First-principles data

Ru2NiAl in Fm-3m; r2SCAN meta-GGA; mean atomic volume 12.7 Å^3/atom
Mn$_{2}$C (manganese carbide) in Pnnm, +0.8% uniaxial strain along [010]; MACE-MPA-0 (machine-learned potential); mean atomic volume 9.4 Å^3/atom